Computed values

* initially bare Al(110), after adsorbing 6.7 Cl per nm², removal of one surface atom as AlCl(g), 0.90 nm² cell: r²SCAN+rVV10 (remark: not checked against measurements; an upper bound) energy required for removal at the least strongly held site found, any ligands being taken from the surface 2.55 eV
* amorphous InGaZnO_x (In/Ga/Zn molar ratio 1/1/2), metal with a share of the trapped electrons at an O vacancy (charge 0): LAK ΔSCF on r²SCAN geometries (remark: not checked against measurements; a learned potential made the glass; some sites include a lasting rearrangement of the glass) avg. ΔBE(Ga 2p) (14 Ga sites, vs. mean Ga BE of the defect-free film) -0.37 eV, minimum Ga 2p core-level shift (CLS) across 14 Ga sites, referenced to the mean Ga binding energy in the defect-free film -0.80 eV, maximum ΔEB(Ga 2p) over 14 Ga-occupied sites, referenced to the mean for Ga in the defect-free film 0.11 eV, 1σ of the Ga 2p CLS (N = 14 sites with Ga as that atom) 0.27 eV
* zinc blende Si0.5Ge0.5, vacancy–phosphorus defect pair (Va_Si–P_Ge), ordered alloy, ground-state structure in each charge state: DFT-HSE06 (remark: a charge isn't stable at this strain; not checked against measurements) Ev-referenced +1/0 charge-state transition energy at -2% biaxial strain in the (001) plane, most favourable orientation -0.039 eV
* beta-Si3N4 (P63/m), Re on Si's site, net spin 0 μB at charge -1 and 1 μB at charge -2, in a metastable form at charge -1: HISS (remark: one charge is never the lowest (negative U)) mass-weighted displacement ΔQ between charge states -1 and -2 2.27 amu^½ Å, maximum atomic displacement between charge states -1 and -2 0.15 Å